Computed values

When SnWS2Se2 (space group C2/m) is calculated with PET-OMat-S (machine-learned potential) (remark: doubtful: it includes the strain energy of another functional's geometry), the ΔHf is -0.32 eV per atom.